| crystal | symmetry | case | method | remark | result |
|---|---|---|---|---|---|
| Sr2Ni3AuSb4 | C222 | Si substituting for Sb (site 1 of 3), 1 in 12 | DFT (PBEsol) | - | density of electronic states g(E) within roughly 0.4 eV on either side of the Fermi level 0.491 states/eV per atom |
| MnFeSi2 | P2_1 | neutral V_Mn center, 32-atom supercell | r2SCAN meta-GGA | - | density of electronic states g(E) within roughly 0.4 eV on either side of the Fermi level 0.456 states/eV per atom; spin polarization ratio near the Fermi energy -41.56 %; total spin moment per cell 22.08 Bohr magnetons; largest on-site spin moment 2.463 Bohr magnetons |
| MoCuAl4 | P4/mmm | - | r2SCAN meta-GGA | - | density of electronic states g(E) within roughly 0.4 eV on either side of the Fermi level 0.480 states/eV per atom |
| CaAg2Zn2 | I4/mmm | In substituting for Ag, 1 in 10 | r2SCAN+D4+SOC | - | density of electronic states g(E) within roughly 0.4 eV on either side of the Fermi level 0.412 states/eV per atom |
| EuGa4 | I4/mmm | - | HSE06 hybrid DFT | doubtful | density of electronic states g(E) within roughly 0.4 eV on either side of the Fermi level 0.200 states/eV per atom |
| Hf3NbMo2N6 | R3 | Zr_Hf center (site 3 of 3), on 1 of 12 sublattice sites | HSE06 hybrid DFT | - | density of electronic states g(E) within roughly 0.4 eV on either side of the Fermi level 0.209 states/eV per atom |
| BaLa3Ag4 | P4/mmm | neutral La_Ba center, 32-atom supercell | BEEF-vdW | - | density of electronic states g(E) within roughly 0.4 eV on either side of the Fermi level 1.134 states/eV per atom |
| filled skutterudite BaOs4Sb12 | - | neutral V_Os center, 34-atom supercell | DFT-LDA | - | density of electronic states g(E) within roughly 0.4 eV on either side of the Fermi level 0.477 states/eV per atom |
| Ta3W3C2N4 | P3m1 | - | TM | - | density of electronic states g(E) within roughly 0.4 eV on either side of the Fermi level 0.178 states/eV per atom |
| Sc3HfSn2C2 | P3m1 | - | r2SCAN+SOC | - | density of electronic states g(E) within roughly 0.4 eV on either side of the Fermi level 0.319 states/eV per atom |
| Ta2Co | I4/mcm | Ge_Co center, on 1 of 8 sublattice sites | v2-sregTM | - | density of electronic states g(E) within roughly 0.4 eV on either side of the Fermi level 0.924 states/eV per atom |
| Zr2CoNi3Si4 | P-4m2 | neutral V_Ni center (4-fold site), 40-atom supercell | r2SCAN meta-GGA | - | density of electronic states g(E) within roughly 0.4 eV on either side of the Fermi level 0.387 states/eV per atom; spin polarization ratio near the Fermi energy 2.77 %; total spin moment per cell 2.804 Bohr magnetons; largest on-site spin moment 0.673 Bohr magnetons |
| Au2Ag7InSn2 | P3m1 | - | HSEsol | - | density of electronic states g(E) within roughly 0.4 eV on either side of the Fermi level 0.267 states/eV per atom |
| TiFe2Al | P4/mmm | Cd_Al center, x_Cd = 25% | DFT (PBEsol) | - | density of electronic states g(E) within roughly 0.4 eV on either side of the Fermi level 0.907 states/eV per atom; total spin moment per cell 4.123 Bohr magnetons; largest on-site spin moment 0.688 Bohr magnetons |
| La2Ir4ZnGe3 | P-4m2 | neutral V_La center, 30-atom supercell | r2SCAN meta-GGA | - | density of electronic states g(E) within roughly 0.4 eV on either side of the Fermi level 0.472 states/eV per atom |
| Ge2SiC | R3m | neutral V_Ge center (4-fold site), 28-atom supercell | GFN1-xTB (tight binding) | doubtful: the average over energy may be far from the value at the Fermi level itself, and can even change the other way | density of electronic states g(E) within roughly 0.4 eV on either side of the Fermi level 0.183 states/eV per atom |
| MgAu6Ag | P-6m2 | - | r2SCAN meta-GGA | - | density of electronic states g(E) within roughly 0.4 eV on either side of the Fermi level 0.287 states/eV per atom |
| Ru2Al3 | I4/mmm | - | DFT (PBEsol) | - | density of electronic states g(E) within roughly 0.4 eV on either side of the Fermi level 0.344 states/eV per atom |
| MnFe3Ni4 | P2/m | - | r2SCAN meta-GGA | - | density of electronic states g(E) within roughly 0.4 eV on either side of the Fermi level 0.598 states/eV per atom; spin polarization ratio near the Fermi energy -48.13 %; largest on-site spin moment 3.435 Bohr magnetons |
| TaMoWReSe8 | Pmm2 | - | HSE06+D3(BJ) | doubtful: the cells may be in different spin or electronic states, so their differences needn't come from the stated change | density of electronic states g(E) within roughly 0.4 eV on either side of the Fermi level 0.271 states/eV per atom |
| La5Rh2Ge | Fmmm | - | HSE06 hybrid DFT | - | density of electronic states g(E) within roughly 0.4 eV on either side of the Fermi level 0.736 states/eV per atom |
| CsKTaBr4I2 | I-4m2 | - | DFT (PBEsol) | - | density of electronic states g(E) within roughly 0.4 eV on either side of the Fermi level 0.706 states/eV per atom; max. Γ phonon freq. (computed cell) 204.6 cm-1 |
| Ca2Pt2Sn | C2/m | Ge substituting for Sn, 1 in 6 | r2SCAN+D3(BJ) | - | density of electronic states g(E) within roughly 0.4 eV on either side of the Fermi level 0.422 states/eV per atom |
| Mg4YAg | Pmma | Ca_Mg center (next to 2 Ag, 8 Mg and 2 Y), on 1 of 16 sublattice sites | r2SCAN+D3(BJ)-ATM | - | density of electronic states g(E) within roughly 0.4 eV on either side of the Fermi level 0.489 states/eV per atom |